Computed values

DFT (r2SCAN) predicts that Ti5Re2O14 (P21/c) has a modulus of rigidity of 114 GPa and a Young's modulus (Y) of 294 GPa.
r2SCAN+U gives WTeO6 (R-3) a modulus of rigidity of 110 GPa and a Young's modulus (Y) of 229 GPa.